Simulation summary

crystal; symmetry; theory; permittivity at 633 nm (ε1); permittivity at 633 nm (ε2)
tetragonal MgScSn2; P4/mmm; r2SCAN; -10; 18
Sc2IrGa2; P4/mbm; r2SCAN; 8.6; 13